First-principles data

| Crystal | Symmetry | Theory | Real part of the dielectric function at 633 nm | Dielectric loss factor ε″ at 633 nm wavelength |
|---|---|---|---|---|
| Ti4SiP | P4/mcc | DFT (r2SCAN) | 1.1 | 22 |
| monoclinic SnZnAu4 | P2/m | DFT (r2SCAN) | -19 | 15 |
| tetragonal Mg4BaGe3 | P4/mmm | DFT (r2SCAN) | 20 | 16 |
| tetragonal Zn2PdTa | P4/mmm | DFT (r2SCAN) | -5.6 | 13 |
| tetragonal CuPt6Hf | P4/mmm | DFT (r2SCAN) | 8.0 | 27 |
| Sr2Zn3Al5 | Ibam | DFT (r2SCAN) | 0.09 | 23 |
| La2Ni3Zn2 | C2/m | DFT (r2SCAN) | -1.4 | 17 |
| orthorhombic Ir3MnV2 | Cmmm | DFT (r2SCAN) | 8.0 | 41 |
| rhombohedral Al2GaCuSc4 | R-3m | DFT (r2SCAN) | 1.3 | 24 |
| La2NiZn3Ga4 | P-4m2 | DFT (r2SCAN) | -3.3 | 20 |
| monoclinic BiAuSb | C2 | r2SCAN+rVV10 | -1.2 | 27 |
| tetragonal Sn2Pd9Ca | P4/mmm | DFT (r2SCAN) | -7.9 | 26 |
| monoclinic AuPd4Sb | C2/m | DFT (r2SCAN) | -8.8 | 16 |
| monoclinic RhY2Ge | P2_1/m | DFT (r2SCAN) | -1.4 | 17 |
| tetragonal Cu2AgO4 | I4_1/a | DFT (r2SCAN) | 7.6 | 11 |
| tetragonal GaRuBaP | P4/nmm | DFT (r2SCAN) | -4.8 | 10 |